Y2InAlN4 (space group #10) by PET-OMAD-S (machine-learned potential) (remark: without LO-TO splitting) → highest-frequency Γ mode without LO–TO splitting 622 cm-1
SmLaRh2Pt2 (space group #44) by PBEsol → distance from samarium to the furthest atom in its first coordination sphere 3.322 Å
Li2ScTaS4 (space group #10) by PET-OMAD-S (machine-learned potential) → lowest ω_opt(Γ) (< 0 if imaginary) 119.3 cm-1
ordered Ta0.5Nb0.5N (space group #44) by PBEsol → average DOS within approximately ±0.2 eV of the Fermi level 0.080 states/eV per atom
HfSi5N8 (space group Pm) by PET-MAD-S 1.6 (machine-learned potential) → lowest ω_opt(Γ) (< 0 if imaginary) 61.91 cm-1
Ce2ZrO6 (space group #71), +1.5% (100) biaxial strain, out-of-plane dimension fixed by PBE (remark: doubtful) → electron effective mass m* 5.49 m₀
Ti3VSi8 (space group #38), (001) biaxial strain, ε = -0.8% by PET-OMat-S (machine-learned potential) → strain energy 1.799 meV per atom, average in-plane stress (tensile positive) -2.633 GPa
WMoSe6 (space group P4mm) by vdW-DF-cx (remark: doubtful: it relaxed to a cell whose proportions differ from the given one's by over 8%) → average volume per atom 33.3 A^3/atom
TiSnS2Se2 (space group #10) by PBE+D3(BJ) → minimum distance from Sn to its nearest neighbors 2.571 Å, distance from tin to the furthest atom in its first coordination sphere 2.723 Å
TmAu2In (space group #225), constrained to the TmCu2In lattice by PBE → net spin moment 0.34 μB per atom
Ga2TiO5 (space group C2/c), +1.6% uniaxial strain along [010] by revTPSS → computed lowest direct bandgap 2.546 eV
HgZnSe2 (space group P63mc) by SevenNet-l3i5+D3(BJ) (machine-learned potential) → elastic stiffness coefficient c44 12.77 GPa, isotropic Poisson ratio (VRH) 0.373, polycrystalline longitudinal sound velocity 3.259 km/s, polycrystalline transverse sound velocity 1.464 km/s, Debye characteristic temperature from elastic data 165.9 K